{"compound": "bare TiN(100) versus amorphous HfO2 with 6.7 OH per nm²", "system": "initial uptake of tris(cyclopentadienyl)lanthanum with no inhibitor, precursor at 10 Pa", "method": "transition-state theory on optB88-vdW//r2SCAN+rVV10 (no better than guessing on published processes)", "remark": "r2SCAN+rVV10 missed its lab check on sticking probabilities; first steps on ideal surfaces, not a film's selectivity; one patch of a glass that a learned potential made; the limits are for a further step that takes 1 s or no time; this approach missed its lab check on selectivity; uptake on TiN(100) may be too high", "lower limit of log10 of the uptake rate on TiN(100) over that on HfO2 (150 °C)": -2.8, "lower limit of log10 of the uptake rate on TiN(100) over that on HfO2 (250 °C)": -3.2, "lower limit of log10 of the uptake rate on TiN(100) over that on HfO2 (350 °C)": -3.4, "upper limit of log10 of the uptake rate on TiN(100) over that on HfO2 (150 °C)": 0.0, "upper limit of log10 of the uptake rate on TiN(100) over that on HfO2 (250 °C)": 0.0, "upper limit of log10 of the uptake rate on TiN(100) over that on HfO2 (350 °C)": 0.0}
{"compound": "methylated amorphous SiO2 (a model of SiOCH), with 2.8 Si-CH3 and 1.4 OH per nm², carrying the product of O-H* + Mo(cht)(CO)3 → O-Mo(CO)3(cht·H)*", "system": "H2 adsorbed, 1.45 nm² cell", "method": "r2SCAN+rVV10", "remark": "one patch of a glass that a learned potential made; the precursor's own reaction is doubtful; the slab may have a lower form", "change in the cell's dipole moment on adsorption (positive if its positive end points outward) [e Å]": -0.03, "zero-point correction to the adsorption energy [eV]": 0.06, "harmonic entropy of adsorption (250 °C, 1 bar) [J/(mol K)]": -74}
{"compound": "clean copper (111) surface", "system": "reaction Co(CO)3(NO) → Co(CO)3* + NO* at a full inhibitor layer of aniline (bound by aniline → C6H6N* + ½ H2; 5.4 per nm²), less one molecule per cell,, 1.48 nm² surface unit cell, gas-phase pressure of 10 Pa", "method": "transition-state theory on rev-vdW-DF2//r2SCAN+rVV10", "remark": "not checked against measurements; from a constrained structure, not a true saddle; the top may be a constrained point on the way into the layer; with estimated vibrations", "log10 of the rate constant of the reaction from the adsorbed state in s⁻¹ (250 °C)": -4.0}
{"compound": "TiN(111) with F adsorbed at full coverage in the would-be N positions of the next layer", "system": "reaction MoOCl4 → MoCl4* + O* (in which further bonds part too), supercell area of 0.93 nm²", "method": "rev-vdW-DF2//r2SCAN+rVV10", "remark": "r2SCAN+rVV10 missed its lab check on barriers; a structure isn't fully relaxed; includes a rearrangement of the surface; its electronic state is in doubt; other bonds change too; the path was followed in a higher electronic state; the saddle may be that of another motion", "activation barrier (from the adsorbed state) [eV]": 0.39}
{"compound": "a-HfO2 with a surface OH coverage of 6.7 per nm²", "system": "reaction OH* + BuSH → SBu* + H2O (BuSH = butanethiol), 1.19 nm² surface unit cell, gas-phase pressure of 10 Pa", "method": "transition-state theory on HSE06-D3(BJ)//r2SCAN+rVV10", "remark": "r2SCAN+rVV10 missed its lab check on sticking probabilities; one patch of a glass that a learned potential made", "log10 of the net rate per site in s⁻¹, ignoring competing reactions (150 °C)": 4.4, "log10 of the net rate per site in s⁻¹, ignoring competing reactions (250 °C)": 4.2, "log10 of the net rate per site in s⁻¹, ignoring competing reactions (350 °C)": 3.7, "log10 of the net rate per site in s⁻¹, ignoring competing reactions (450 °C)": 3.2}
{"compound": "Mo(110), with half a layer of O in threefold hollows (2×1)", "system": "reaction MoO2Cl2 → MoOCl2* + O*, 1.12 nm² cell, gas at 10 Pa", "method": "transition-state theory on optB88-vdW//r2SCAN+rVV10", "remark": "r2SCAN+rVV10 missed its lab check on sticking probabilities; a bond of the adsorbed molecule is much longer than in the gas; a higher saddle may lie on the way; the product can fall back, so it assumes a further step that takes 1 s; with estimated vibrations", "log10 of the net rate per site in s⁻¹, ignoring competing reactions (150 °C)": 1.3, "log10 of the net rate per site in s⁻¹, ignoring competing reactions (250 °C)": 1.1, "log10 of the net rate per site in s⁻¹, ignoring competing reactions (350 °C)": 1.0, "log10 of the net rate per site in s⁻¹, ignoring competing reactions (450 °C)": 0.8}
{"compound": "bare NiAl(110) slab", "system": "reaction Ru(dmbd)(CO)3 → Ru(dmbd)(CO)2* + CO* (Ru(dmbd)(CO)3 = tricarbonyl(2,3-dimethylbutadiene)ruthenium), supercell area of 0.92 nm²", "method": "RPBE//r2SCAN+rVV10", "remark": "r2SCAN+rVV10 missed its lab check on barriers; a higher saddle may lie on the way; the adsorbed molecule has a nearly broken bond", "activation barrier (from the adsorbed state) [eV]": 0.01}
{"compound": "bare W(110)", "system": "reaction [C8H18O3P]H* + HfCl4 → [C8H18O3P]HfCl3* + HCl at a full inhibitor layer of octylphosphonic acid (bound by OctPO3H2 → PC8H18O3* + ½ H2; 5.4 per nm²), 1.48 nm² cell, gas at 10 Pa", "method": "transition-state theory on r2SCAN+rVV10", "remark": "not checked against measurements; from a constrained structure, not a true saddle; with estimated vibrations", "log10 of the prefactor of the reaction from the adsorbed state in s⁻¹ (250 °C)": 11.3, "log10 of the rate constant of the reaction from the adsorbed state in s⁻¹ (250 °C)": -30.2}
{"compound": "wurtzite CoO(0001) with 5.7 bridging OH per nm² (a model of cobalt's native oxide)", "system": "H2 adsorbed on a full inhibitor layer of ethanol (bound by EtOH + OH* → C2H5O* + H2O; 5.7 per nm²), 1.40 nm² cell, gas at 10 Pa", "method": "transition-state theory on r2SCAN+rVV10", "remark": "this method missed its lab check on layers' densities and losses; includes a rearrangement of the surface; the reference surface relaxed to a lower form", "log10 of the equilibrium fractional coverage by the intact molecule, ignoring reactions (250 °C)": -8.9}
{"compound": "hydroxylated hexagonal La2O3(0001) (10.0 OH/nm²)", "system": "reaction O-H* + MoO2Cl2 → O-MoOCl2(OH)*, supercell area of 1.20 nm²", "method": "ωB97M-V//r2SCAN+rVV10", "remark": "not checked against measurements; other bonds change too; the slab has a lower form; the surface has many forms, and lower ones may exist", "reaction energy (from the separated reactants to the adsorbed products) [eV]": -2.31}
{"compound": "bare WC(0001), W-terminated", "system": "reaction Hf(NEtMe)4 → C12H31HfN4* + H* (by C-H scission; Hf(NEtMe)4 = tetrakis(ethylmethylamido)hafnium), 0.88 nm² surface unit cell, gas-phase pressure of 10 Pa", "method": "transition-state theory on r2SCAN+rVV10", "remark": "this method missed its lab check on sticking probabilities; a lower, reacted state exists; crowded by its periodic images", "log10 of the net rate per site in s⁻¹, ignoring competing reactions (150 °C)": 4.1, "log10 of the net rate per site in s⁻¹, ignoring competing reactions (250 °C)": 4.1, "log10 of the net rate per site in s⁻¹, ignoring competing reactions (350 °C)": 4.0, "log10 of the net rate per site in s⁻¹, ignoring competing reactions (450 °C)": 4.0}
{"compound": "Si0.5Ge0.5(100):OH,H with OH on Si and H on Ge in each dimer, alternating sides along the row", "system": "reaction Ru(EtCp)2 → Ru(EtCp)* + EtCp* (with further changes of bonds, opening one of the surface's Si-Ge bonds; Ru(EtCp)2 = bis(ethylcyclopentadienyl)ruthenium), supercell area of 1.22 nm²", "method": "r2SCAN+rVV10", "remark": "not checked against measurements; one random arrangement of the alloy", "reaction energy (from the separated reactants to the adsorbed products) [eV]": 0.93}
{"compound": "clean ruthenium (0001) surface", "system": "reaction [C6H8]H* + RuO4 → [C6H8]ORuO2(OH)* at a full inhibitor layer of 1-hexyne (bound by BuCCH → C6H9* + ½ H2; 6.3 per nm²), supercell area of 1.57 nm²", "method": "r2SCAN+rVV10", "remark": "not checked against measurements; an unconfirmed saddle", "transition-state energy (relative to the separated reactants) [eV]": 0.47}
{"compound": "amorphous Si3N4, surface groups: 4.3 NH2/nm² + 4.3 NH/nm²", "system": "reaction N-H* + Ru(tmm)(CO)3 → N-Ru(CO)3(tmm·H)* (Ru(tmm)(CO)3 = tricarbonyl(trimethylenemethane)ruthenium) at a full inhibitor layer of phenol (bound by phenol → C6H5O* + H*; 1.7 per nm²), supercell area of 1.16 nm²", "method": "r2SCAN+rVV10", "remark": "not checked against measurements; its edge-sharing tetrahedra may be unusually reactive; one patch of a glass that a learned potential made; the slab has a lower form", "reaction energy (from the separated reactants to the adsorbed products) [eV]": 0.25}
{"compound": "amorphous Al2O3 with 7.2 OH per nm², carrying the product of O-H* + Ru(acac)2(CO)2 → O-Ru(acac)(CO)2* + Hacac", "system": "reaction Ru(acac)(CO)2* + H2 → RuH(CO)2* + Hacac, 2.22 nm² cell, gas at 10 Pa", "method": "transition-state theory on r2SCAN+rVV10", "remark": "not checked against measurements; one patch of a glass that a learned potential made; the slab has a lower form", "log10 of the net rate per site in s⁻¹, ignoring competing reactions (150 °C)": -0.5, "log10 of the net rate per site in s⁻¹, ignoring competing reactions (250 °C)": 0.0, "log10 of the net rate per site in s⁻¹, ignoring competing reactions (350 °C)": 0.4, "log10 of the net rate per site in s⁻¹, ignoring competing reactions (450 °C)": 0.7}
{"compound": "hydroxylated (-111) surface of monoclinic ZrO2, with 4.5 bridging OH groups per nm²", "system": "reaction Ru(acac)3 → RuC15H21O6* (in which its C bonds to the surface's O; Ru(acac)3 = tris(acetylacetonato)ruthenium), supercell area of 1.33 nm²", "method": "r2SCAN+rVV10", "length of the new C-O bond in the product [Å]": 1.44}
{"compound": "clean cobalt (0001) surface", "system": "dicarbonyl(cyclopentadienyl)cobalt adsorbed on a full inhibitor layer of (dimethylamino)trimethylsilane (bound by SiMe3(NMe2) → SiC5H14N* + ½ H2; 2.0 per nm²), 1.47 nm² surface unit cell, gas-phase pressure of 10 Pa", "method": "transition-state theory on r2SCAN+rVV10", "remark": "not checked against measurements; with estimated vibrations", "log10 of the equilibrium fractional coverage by the intact molecule, ignoring reactions (250 °C)": 0.0}
{"compound": "amorphous WO3 with 4.1 OH per nm² (a model of tungsten's native oxide), carrying the product of Ru(PhEt)(Et-chd) → Ru(PhEt)* + Et-chd", "system": "reaction Ru(PhEt)* + H2 → Ru(H2)* + PhEt, supercell area of 1.46 nm²", "method": "HSE06-D3(BJ)//r2SCAN+rVV10", "remark": "not checked against measurements; a lower path may exist; a spin crossing wasn't calculated; its electronic state is in doubt; one patch of a glass that a learned potential made; the precursor's own reaction is doubtful; the products lie above the transition state; the saddle covers only an earlier part of the step", "activation barrier (from the adsorbed state) [eV]": 0.84, "transition-state energy (relative to the separated reactants) [eV]": 0.72}